Computed values

amorphous indium gallium oxide with an atomic In:Ga ratio of 1:5, O atom (bonded to 1 In and 3 Ga; to 1 In and 2 Ga without the defect; 3.57 Å from the defect) at interstitial H (charge -1; as a hydroxyl; nearest metals Ga at 2.5 Å, Ga at 2.5 Å, Ga at 2.6 Å, Ga at 2.6 Å and Ga at 3.0 Å) / r²SCAN (remark: not checked against measurements; a learned potential made the glass; metals trap two of the electrons, and in HSE06 such forms are almost never as stable as charge +1; without the cell's charged background, about 0.2 eV higher per unit of positive charge; with the core hole its sign may differ) / initial-state O 1s binding-energy shift (relative to its element's mean in the defect-free film) -0.70 eV / initial-state O 1s binding-energy shift (relative to the same atom without the defect) -0.11 eV